{"formula": "Ca2AgAu2", "sg": "P4/mbm", "xc": "r²SCAN", "minimum Au–Au interatomic distance [Å]": 2.83, "minimum calcium–gold bond distance d_min [Å]": 2.94, "minimum silver–gold bond distance d_min [Å]": 3.03}
{"formula": "orthorhombic rubidium sodium iodide Rb2NaI3", "sg": "#71", "xc": "r²SCAN+rVV10 shifted to the HSE06 gap", "absorption threshold for vertical transitions at α = 1 μm⁻¹ [eV]": 4.71, "theoretical onset–gap separation (E_onset − E_gap) [eV]": 0.08, "absorption threshold for vertical transitions at α = 10 μm⁻¹ [eV]": 5.59, "α_dir(589 nm) [per μm]": 0.00, "photovoltaic efficiency limit of a 0.5 μm film from direct optical transitions [%]": 0.0}
{"formula": "monoclinic strontium platinum phosphide Sr2PtP", "sg": "#11", "xc": "r²SCAN+rVV10", "P-site Vzz [×10²¹ V/m²]": -2.94, "electric field gradient asymmetry η at the phosphorus nucleus": 0.27}
{"formula": "Sr2AgBiS4", "sg": "P2/m", "xc": "r²SCAN+rVV10", "average volume per atom [Å³ per atom]": 25}